Calculated properties

At the r²SCAN+D3(BJ) level, trigonal PbZnSSe (P3m1, #156) shows a hole mass (harmonic mean over directions) of 0.341 m_e.
According to HSE06@PBE, trigonal ordered Cd$_{0.5}$Zn$_{0.5}$Te (P3m1, #156) (+0.75% biaxial strain parallel to (0001)) has a calculated smallest direct gap of 1.337 eV.
According to vdW-DF-cx, trigonal TaW$_{2}$SnSe$_{3}$S$_{5}$ (P3m1, #156) ((0001) plane strained biaxially by +2.4%, remaining dimensions unchanged) (remark: doubtful: it includes the strain energy of another functional's geometry) has an energy relative to the unstrained cell of 10.71 meV/atom.
According to r2SCAN, rhombohedral BaAl$_{2}$B$_{2}$O$_{7}$ (R32, #155) (+3% biaxial strain parallel to (0001)) has an energy relative to the unstrained cell of 14.33 meV/atom and a mean in-plane stress, positive in tension of 5.537 GPa.
At the WC level, MnCoPdNi (Pmm2) (-1% biaxial strain in the (010) plane) shows a density of states within about 0.2 eV of the Fermi level of 0.894 states/eV per atom, a mean Fermi velocity of 2.601 10⁵ m/s, a spin polarisation near the Fermi level of -28.86 % and a largest spin moment on one atom of 3.204 μB.
At the PBE level, a nanosheet of SnGe$_{5}$Te$_{3}$Se$_{3}$ shows a mean electron mass of 0.11 m_e.
According to AM05+U, orthorhombic BaPbTi$_{2}$O$_{6}$ (Pmm2, #25) has a calculated smallest direct gap of 2.300 eV.
Experimentally, unstrained SiC (zincblende, F-43m) has an electron mass of 0.31 m_e. At the GFN1-xTB (tight binding) level, 3C-SiC (F-43m) (+2.4% uniaxial strain along [001]) shows a mean electron mass of 0.44 m_e.
At the PBE level, Ba4PbSn5O15 (P4/mmm) (+2.25% shear strain between [100] and [001]) shows a calculated band gap of 0.68 eV.
According to PET-MAD-S 1.6+D3(BJ) (machine-learned potential), trigonal In$_{7}$GaTeSe$_{7}$ (P3m1, #156) (+1.5% shear, axes [11$\bar{2}$0] and [1$\bar{1}$00]) has an energy relative to the unstrained cell of 0.513 meV/atom and a shear stress of 0.361 GPa.
At the PBE level, tetragonal MnFe$_{3}$Pd$_{2}$Co$_{2}$ (P4mm, #99) shows a net moment of 2.05 μB/atom.
At the PBE level, tetragonal LiLaZn$_{4}$Ge$_{4}$ (P4mm, #99) (at the lattice parameters of LiLaAu$_{4}$Ge$_{4}$) shows a calculated band gap of 0.00 eV.